Simulation summary

Task: estimate the r2SCAN on HSE06 geometries result for Pt on Hf's site in HfZrO4 [Pc] (polar orthorhombic phase, Hf and Zr in alternate (001) planes, charge +1, spin 1/2, about C1 symmetry, nucleus: Zr with 7 O at 2.01 to 2.38 Å, 2.38 Å from the atom with the most spin).
Answer: N↑ − N↓ in the atom's Voronoi cell -0.006 electrons

Q: What does LAK on r2SCAN geometries give for a Ga atom (bonded to 4 O; 2.44 Å from the defect) at interstitial H (charge +1; as a hydroxyl; nearest metals Ga at 2.4 Å, Ga at 2.5 Å, Ga at 2.8 Å, Ga at 3.0 Å and Ga at 3.1 Å) in amorphous form of Ga2O3 (remark: such values missed their lab check; a learned potential made the glass; includes a lasting rearrangement of the glass)?
A: The C_Q (e²qQ/h) of ⁷¹Ga is -13.2 MHz.

Task: estimate the r2SCAN ΔSCF on r2SCAN+rVV10 geometries result for a C atom (in C6H6N; bonded to H and 2 C, and to Mo of the surface; C-C 1.43 to 1.46 Å, C-surface Mo 2.25 Å; one of 2 alike) of the adsorbed product of the step aniline → NHPh* + H* (aniline dissociates at a bond to H) on clean Mo(110) surface (0.89 nm⁻² coverage) (remark: not checked against measurements; the product may have lower forms).
Answer: core-level C 1s binding-energy shift (relative to C bonded to H and 2 C in gaseous aniline, C-C 1.39 to 1.40 Å, after adding the adsorbate-free surface's work function) -1.29 eV, initial-state part of the C 1s shift (relative to C bonded to H and 2 C in gaseous aniline, C-C 1.39 to 1.40 Å, after adding the adsorbate-free surface's work function) 1.47 eV and final-state (screening) part of the C 1s shift (relative to C bonded to H and 2 C in gaseous aniline, C-C 1.39 to 1.40 Å, after adding the adsorbate-free surface's work function) -2.76 eV

Task: estimate the r2SCAN+rVV10 result for hydroxylated m-ZrO2(001) (7.5 bridging OH/nm²) after adsorption of 0.9 HF/nm² (simulation cell with a 1.07 nm² cross-section parallel to the surface).
Answer: HOMO level of the slab's upper half relative to vacuum -7.14 eV and LUMO energy of the top half of the slab with respect to the vacuum level -2.77 eV

Task: estimate the ωB97M-V//ωB97X-D3(BJ) result for the protolytic elimination of CH3CHCH2 from Co(CH2CHCH2)(CO)3 + H2O2 to form Co(OOH)(CO)3 in the gas phase (remark: this method missed its lab check on activation energies).
Answer: enthalpic barrier at 298 K from infinitely separated reactants along the singlet reaction path 87.4 kJ mol⁻¹

Q: What does r2SCAN give for Si diffusion along the Σ9 (221)[1-10] symmetric tilt grain boundary in fcc Rh (remark: this method missed its lab check)?
A: The ΔE_seg (reference: most stable solute site in bulk Rh, negative = segregation favored) is -0.55 eV.

Task: estimate the optB86b-vdW result for a bilayer of GaSe-type GaInSe2 (Se-In-Ga-Se from the bottom) on GaSe-type GaInSe2 (Se-Ga-In-Se from the bottom) in AbbA BaaB stacking (stacking order: bottom → top, anions: uppercase) (remark: not checked against measurements; sensitive to the choice of valence shells).
Answer: interlayer separation measured between the facing planes of atoms 3.118 Å

Task: estimate the r2SCAN+rVV10//rev-vdW-DF2 result for the reaction Rh(CH2CHCH2)(CO)2* → Rh(CO)2* + CH2CHCH2* on Si-terminated MnP-type RhSi(011) (axes b < a < c) precovered with 20.2 Rh per nm² (1.58 nm² of surface per periodic cell) (remark: the same calculation in rev-vdW-DF2 missed its lab check on clean surfaces' barriers; an adsorbed state may be short-lived; it may split as it lands; the surface itself rearranges).
Answer: activation energy from the adsorbed reactant 0.24 eV

Task: estimate the r2SCAN result for Pd_Al in ordered Ga0.875Al0.125As [F-43m] (ordered alloy) (remark: this charge state isn't settled).
Answer: shortest Pd–As bond length, q = +1 2.42 Å and palladium displacement from the lattice site in the +1 charge state 0.03 Å

Q: What does PBE0-D3(BJ)/SMD//B3LYP-D4 give for acid hydrolysis of the Ge–O bond in Ge(OH)3-OSiH3 (a cluster model of SiGe oxide) with aqueous H3O⁺ (6 additional explicit water molecules, 1 M etchant, associative mechanism) (remark: this method missed its lab check; probably too high, as the hydronium must stay beside the bond)?
A: The Gibbs free energy of the reactant complex relative to the separated reactants at 25 °C is 14.8 kJ mol⁻¹, the free energy of the Ge–O bond-forming transition state TS1 relative to the isolated reactants at 25 °C is 38.5 kJ mol⁻¹, the Gibbs free energy of the first intermediate (adduct) relative to the separated reactants at 25 °C is 40.1 kJ mol⁻¹, the ΔG of the second intermediate vs. separated reactants (adduct, 25 °C) is 45.1 kJ mol⁻¹, the Gibbs free energy at 25 °C of the 3rd activated complex (Ge-O bond scission plus 2 hydrogen transfers) minus that of the isolated reactants is 48.7 kJ mol⁻¹ and the ΔG of the product complex vs. separated reactants (25 °C) is 19.7 kJ mol⁻¹.

Task: estimate the r2SCAN result for an O atom (neighbours Ga at 1.86 Å (which has 4 O), In at 2.09 Å (5 O), In at 2.18 Å (4 O); 2.62 Å from the defect) at an O vacancy holding one H (charge -1; as H on metal; the missing O was bonded to 2 In and 1 Ga; nearest metals In at 1.6 Å, Ga at 1.8 Å, In at 2.5 Å, Ga at 3.1 Å and Ga at 3.3 Å) in amorphous In-Ga-O with In:Ga = 1:2 (remark: such values missed their lab check; a learned potential made the glass; metals trap two of the electrons, and in HSE06 such forms are almost never as stable as charge +1).
Answer: nuclear quadrupole coupling constant C_Q of ¹⁷O 4.28 MHz and quadrupolar asymmetry parameter ηQ 0.68

Task: estimate the LDA on r2SCAN+rVV10 geometries result for a shorted capacitor of wurtzite Al0.67Sc0.33N (0001) on Pt(111) and under Hf-ended HfN(111) (8 cation planes thick, ordered alloy with zigzag chains of the rarer cation, fcc Pt and rock-salt HfN strained to fit the film, abrupt single-domain model) (remark: not checked against measurements).
Answer: energy difference between polarization states (up minus down) 1.95 J m-2

Task: estimate the r2SCAN result for an added sulfur atom in amorphous MoN (in one cell, at the most stable site, with nearby atoms Mo 2.32, Mo 2.41, Mo 2.53, Mo 2.58, N 2.63, N 2.64 Å away, without zero-point energy) (remark: not checked against measurements; a cell of the glass isn't fully settled; a most stable site has a host atom moved to another place, and a lower one may have been missed; a learned potential made the glass).
Answer: incorporation energy per atom at the most stable site (triplet S2 gas reference) -1.53 eV

Task: estimate the HSE06//r2SCAN+rVV10 result for the removal of one surface atom as TiBr4(g) on initially bare tetragonal SrTiO3(001), SrO-ended, after replacing 5.0 O per nm² by 2 Br each (1.21 nm² cell) (remark: not checked against measurements; a rebuilt layer, which a real surface needn't reach; an upper bound).
Answer: removal energy at the easiest site found, with any ligands taken from the surface 5.94 eV

Task: estimate the HSE06 on r2SCAN geometries result for an H atom (neighbours Zn at 1.60 Å (which has 3 O), Zn at 1.92 Å (3 O); nearest O at 2.51 and 2.68 Å) at an O vacancy with one H 2.2 Å away (charge -1; as H on metal; the missing O was bonded to 1 Ga and 3 Zn; the metals nearest to the vacant site are Ga at 1.5 Å, Zn at 1.7 Å, Zn at 1.8 Å, Zn at 2.0 Å and Ga at 3.3 Å) in amorphous Ga-Zn-O with Ga:Zn = 1:1 (remark: such values missed their lab check, which had only other elements; a learned potential made the glass; metals trap two of the electrons).
Answer: NQCC C_Q for ²H 0.050 MHz and quadrupolar asymmetry parameter ηQ 0.53

Task: estimate the RPBE//rev-vdW-DF2 result for the reaction Co(acac)2* → Co(CH3C(O)CHC(CH2)O)(acac)* + H* on Al/Co-terminated CoAl(110) (acac: acetylacetonate) (remark: this method puts whole depositions too far uphill; the program warned about an electronic state).
Answer: energy of reaction with all species adsorbed separately -0.62 eV